Calculated properties

According to hybrid DFT (HSE06), Ge2STe (Cm, no. 8) (+1% biaxial strain in the (001) plane) has an atomic volume of 25 Å³/atom.

According to DFT (r2SCAN), Ag3NbS3Se (R3m, no. 160) has an atomic volume of 28 Å³/atom.

According to PET-OMat-S (machine-learned potential), ScAl2N3 (Immm, no. 71) has an atomic volume of 10 Å³/atom.

At the DFT (r2SCAN) level, In2AlP2As (P3m1, no. 156) (-4.5% biaxial strain in the (0001) plane) shows a strain energy per atom of 52.03 meV atom⁻¹ and a mean biaxial stress (tension positive) of -7.895 GPa.